Simulation summary

* cubic MgIn (space group Pm-3m): PBEsol density of electronic states g(E) within roughly 0.2 eV on either side of the Fermi level 0.407 states/eV per atom, average Fermi velocity 14.51 10⁵ m/s
* cubic NbAl2 (space group Fm-3m): PBE (remark: doubtful) density of electronic states g(E) within roughly 0.2 eV on either side of the Fermi level 1.109 states/eV per atom, average Fermi velocity 3.731 10⁵ m/s
* AuAlGa (space group F-43m): LDA density of electronic states g(E) within roughly 0.2 eV on either side of the Fermi level 0.286 states/eV per atom, average Fermi velocity 11.69 10⁵ m/s, shear modulus (VRH average) 31.03 GPa, polycrystalline Young's modulus (Hill) 85.42 GPa, elastic constant C11 141.1 GPa, elastic constant C12 102.0 GPa
* orthorhombic SrBi (space group Cmcm), pressure: 6 GPa: WC density of electronic states g(E) within roughly 0.2 eV on either side of the Fermi level 0.600 states/eV per atom, average Fermi velocity 4.828 10⁵ m/s
* Cu2MnSn (space group Cmcm), -0.75% biaxial strain in the (100) plane: SCAN density of electronic states g(E) within roughly 0.2 eV on either side of the Fermi level 0.400 states/eV per atom, DOS spin polarization near EF -34.99 %, largest atomic spin magnetic moment 3.907 μB [lab value: unstrained Cu2MnSn (Heusler, Fm-3m): ordered moment = 4.1 μB (for Mn)]
* AgAu2Sn (space group Pmm2), +1.2% uniaxial strain along [010]: PBEsol density of electronic states g(E) within roughly 0.2 eV on either side of the Fermi level 0.290 states/eV per atom
* tetragonal MnFePd6 (space group P4/mmm): WC density of electronic states g(E) within roughly 0.2 eV on either side of the Fermi level 0.730 states/eV per atom, DOS spin polarization near EF -10.76 %, largest atomic spin magnetic moment 3.746 μB
* CuInO2 (space group P4mm), on the lattice of CuGaO2: PBE+D3(BJ) density of electronic states g(E) within roughly 0.2 eV on either side of the Fermi level 0.328 states/eV per atom, average Fermi velocity 5.260 10⁵ m/s
* hexagonal ZrWN2 (space group P-6m2): r2SCAN+rVV10 density of electronic states g(E) within roughly 0.2 eV on either side of the Fermi level 0.185 states/eV per atom, average Fermi velocity 2.856 10⁵ m/s
* trigonal TaWSi2C4 (space group P3m1), biaxially strained by -2.4% in the (0001) plane: r2SCAN density of electronic states g(E) within roughly 0.2 eV on either side of the Fermi level 0.382 states/eV per atom, strain energy Es 19.50 meV per atom, average in-plane stress (tensile positive) -11.21 GPa
* tetragonal Ni4ZnAl3 (space group P4/mmm): TPSS density of electronic states g(E) within roughly 0.2 eV on either side of the Fermi level 0.472 states/eV per atom
* RhO2 (space group Fm-3m): WC density of electronic states g(E) within roughly 0.2 eV on either side of the Fermi level 0.466 states/eV per atom, average Fermi velocity 4.541 10⁵ m/s
* monoclinic TaMoS2Se2 (space group Pm): optB88-vdW density of electronic states g(E) within roughly 0.2 eV on either side of the Fermi level 0.544 states/eV per atom
* AuCu3-type LaPb3, biaxially strained by -2% in the (001) plane: PBEsol density of electronic states g(E) within roughly 0.2 eV on either side of the Fermi level 0.635 states/eV per atom, average in-plane stress (tensile positive) -1.267 GPa
* tetragonal GeScInSe4 (space group I-4m2), -3% strain applied along the [001] axis: AM05 density of electronic states g(E) within roughly 0.2 eV on either side of the Fermi level 0.192 states/eV per atom
* FeSi (space group Fm-3m): PBE (remark: not the ground state) density of electronic states g(E) within roughly 0.2 eV on either side of the Fermi level 1.391 states/eV per atom, average Fermi velocity 2.558 10⁵ m/s, DOS spin polarization near EF -61.68 %, largest atomic spin magnetic moment 1.238 μB
* trigonal WTiS2Se2 (space group P3m1), pressure: 3 GPa: rev-vdW-DF2 density of electronic states g(E) within roughly 0.2 eV on either side of the Fermi level 0.315 states/eV per atom
* Ti3MoN2 (space group Imm2), -0.75% uniaxial strain along [010]: MS2 density of electronic states g(E) within roughly 0.2 eV on either side of the Fermi level 0.656 states/eV per atom
* Nb4CN2 (space group I4/mmm), +1.5% biaxial strain in the (001) plane: r2SCAN density of electronic states g(E) within roughly 0.2 eV on either side of the Fermi level 0.449 states/eV per atom, strain energy Es 10.24 meV per atom, average in-plane stress (tensile positive) 8.710 GPa
* Ru3Co2Al5 (space group C2/m): PBE density of electronic states g(E) within roughly 0.2 eV on either side of the Fermi level 0.616 states/eV per atom
* cubic CeLaRu4 (space group F-43m): LDA (VWN) (remark: doubtful) density of electronic states g(E) within roughly 0.2 eV on either side of the Fermi level 0.992 states/eV per atom
* monoclinic PtNi3SiGe3 (space group Pm), biaxially strained by -0.8% in the (001) plane: PBE density of electronic states g(E) within roughly 0.2 eV on either side of the Fermi level 0.326 states/eV per atom, strain energy Es 1.331 meV per atom, average in-plane stress (tensile positive) -1.831 GPa
* trigonal In2Al2N3Sb (space group P3m1), pressure: 1 GPa: r2SCAN+D3(BJ) density of electronic states g(E) within roughly 0.2 eV on either side of the Fermi level 0.124 states/eV per atom
* SnPb2CGe2 (space group I-4m2): LDA density of electronic states g(E) within roughly 0.2 eV on either side of the Fermi level 0.288 states/eV per atom